{"compound": "Cl substituting for Co at the Σ9 (221)[1-10] symmetric tilt grain boundary in fluorite CoSi2", "system": "one solute atom per 1.27 nm²", "method": "r2SCAN meta-GGA", "remark": "not checked against measurements", "E_seg at the most stable segregation site, relative to a substitutional site in bulk CoSi2 (negative if bound) [eV]": -0.13}